First-principles data

formula, case, functional, Ge-Cl distance at the transition state (a bond that the reaction forms) [Å], Ge-H distance at the transition state (a bond that the reaction forms) [Å], chlorine–hydrogen separation in the transition state for the bond that breaks [Å], scissile Ge–Ge bond length in the transition-state geometry [Å]
slab of Ge(110) whose top-layer atoms are each capped with one H, "etch step (*Ge)(*GeH)2Ge(NH2) + HCl(g) → (*Ge)(*GeH)GeCl(NH2) + *GeH2 (HCl breaking the Ge-Ge chain bond), 1.36 nm² cell", r²SCAN+rVV10, 3.01, 1.64, 2.17, 3.08